{"compound": "BaScTe3(110)", "space_group": "C2/m, monoclinic", "system": "11.0 Å thin film", "method": "HISS+SOC", "calculated direct band gap [eV]": 1.964}
{"compound": "wolframite-type ScTaO4", "space_group": "P2/c", "system": "Ga substituting for Ta, 1 in 4", "method": "DFT (PBEsol)", "calculated largest energy gap near the Fermi level [eV]": 3.755, "calculated energy gap between occupied and unoccupied states [eV]": 0.000}